First-principles data

We ran r2SCAN on the Co-Ir-Pt compound CoIrPt (No. 107) and found that its unscreened free-carrier plasma energy ħω_p is 6.08 eV, its minimum Drude plasma frequency over polarization directions is 3.54 eV, its Q_LSP (−ε′/ε″) at 633 nm is 0.66, its opaque-surface solar absorptance α_sol is 24 %, its T_vis of a 10 nm film is 13 % and its width of the hyperbolic region is 0.00 eV.
We ran r2SCAN on the La-Co-Cu compound La₆Co₂Cu (No. 71) and found that its La 5d partial density of states at the Fermi level per eV per La atom is 0.78, its La 4f partial density of states at the Fermi level per eV per La atom is 0.078, its Co 3d partial density of states at the Fermi level per eV per Co atom is 0.42 and its Cu 3d partial density of states at the Fermi level per eV per Cu atom is 0.076.